Calculated properties

Q: What does rev-vdW-DF2 give for the (100) Ti2Nb5Mo surface (I4/mmm, #139) (6.8 Å slab) (remark: doubtful: it includes the strain energy of another functional's geometry)?
A: The surface energy is 2.3 J/m2.

Task: estimate the WC result for the (110) Y2ZnAl surface (P4/mmm, #123) (10.0 Å slab) (remark: doubtful: it includes the strain energy of another functional's geometry).
Answer: surface energy 1.4 J/m2

Task: estimate the r²SCAN result for the (010) In4Bi surface (C2/m, #12) (7.0 Å slab) (remark: doubtful: it includes the strain energy of another functional's geometry).
Answer: surface energy 0.3 J/m2

Q: What does HSE12s give for the (11-20) ZrHgS2 surface (R-3m, #166) (7.2 Å slab) (remark: doubtful: it includes the strain energy of another functional's geometry)?
A: The surface energy is 0.5 J/m2.

Task: estimate the vdW-DF3-opt2 result for the (110) surface of GeTe (P4/m) (13.8 Å film).
Answer: surface energy 0.3 J/m2

Q: What does TM give for the (100) TiAl3N4 surface (I4/mmm, #139) (8.2 Å slab) (remark: doubtful: it includes the strain energy of another functional's geometry)?
A: The surface energy is 1.6 J/m2.

Task: estimate the r2SCAN+rVV10+SOC result for the (001) Rh5CuAl6 surface (Immm, #71) (6.4 Å slab) (remark: doubtful: it includes the strain energy of another functional's geometry).
Answer: surface energy 2.0 J/m2

Q: What does PBEsol give for the (11-20) surface of CdHg3ZnTe5 (R3m) (9.1 Å film)?
A: The surface energy is 0.2 J/m2.

Task: estimate the GAM result for the (100) Li2AgAsS4 surface (I-42m, #121) (11.1 Å slab) (remark: doubtful: it includes the strain energy of another functional's geometry).
Answer: surface energy 0.4 J/m2

Task: estimate the PBEsol result for the (11-20) surface of PbSnPo2 (R-3m) (4.6 Å film).
Answer: surface energy 0.2 J/m2

Q: What does LDA give for the (110) NiAlS2 surface (I-42d, #122) (3.7 Å slab) (remark: doubtful: it includes the strain energy of another functional's geometry)?
A: The surface energy is 0.8 J/m2.

Q: What does PBEsol give for the (101) surface of Ir3Si (I4/mcm) (4.4 Å film)?
A: The surface energy is 2.6 J/m2.

Task: estimate the PBEsol result for the (110) surface of AcSCl (F-43m) (7.4 Å film).
Answer: surface energy 0.5 J/m2

Task: estimate the vdW-DF3-opt2 result for the (100) KBa2BiO5 surface (Immm, #71) (8.6 Å slab) (remark: doubtful: it includes the strain energy of another functional's geometry).
Answer: surface energy 0.6 J/m2

Task: estimate the HSE06 result for the (100) CaWO4 surface (I4_1/amd, #141) (3.7 Å slab).
Answer: surface energy 0.4 J/m2

Task: estimate the r²SCAN result for the (110) Pd8ZnIn2 surface (C2/m, #12) (7.8 Å slab).
Answer: surface energy 1.6 J/m2